{"formula": "LiAgCl2", "sg": "I-42d", "case": "neutral lithium vacancy defect (VLi), 32-atom host supercell", "xc": "r2SCAN", "calculated widest gap near the Fermi level [eV]": 3.102, "calculated gap between filled and empty levels [eV]": 0.000}